When *MoO<sub>2</sub>Cl<sub>2</sub> → *MoO<sub>2</sub>Cl + *Cl on Mo(110) predosed with oxygen to 6.2 atoms nm⁻² (periodic surface cell of 1.12 square nanometres) is calculated with harmonic transition-state theory on RPBE//rev-vdW-DF2 (remark: the layer rearranges into a higher form than its reference, and a lower one may exist; no saddle, and the path may rise further; may be too fast, as any rise to the separated fragments isn't counted), the log10 of the reactive sticking probability at 300 °C, assuming no blocking by the layer is 0.0. When the reaction Ru(PhEt)(chd)* → Ru(chd)* + PhEt* on Ru(0001) precovered with 5.0 O per nm² (1.59 nm² cell, PhEt: ethylbenzene, chd: 1,3-cyclohexadiene) is calculated with harmonic transition-state theory on rev-vdW-DF2 (remark: this method missed its lab check on clean surfaces' barriers; any barrier to entering the layer is left out; DFT didn't follow the whole path; the saddle is mainly another motion than the bond's breaking; may be too fast, as any rise to the separated fragments isn't counted), the log10 of the reactive sticking probability at 300 °C, assuming no blocking by the layer is 0.0. When the reaction RhCl(CO)2* → Rh(CO)2* + Cl* on Rh(111) precovered with 7.9 CO per nm² (1.01 nm² cell) is calculated with harmonic transition-state theory on optB88-vdW//rev-vdW-DF2 (remark: the same calculation in rev-vdW-DF2 missed its lab check on clean surfaces' barriers; the barrier may be too high, as the path starts above the reactants' lowest state; the layer rearranges into a higher form than its reference, and a lower one may exist; any barrier to entering the layer is left out; may be too fast, as any rise to the separated fragments isn't counted), the log10 of the reactive sticking probability at 300 °C, assuming no blocking by the layer is 0.0.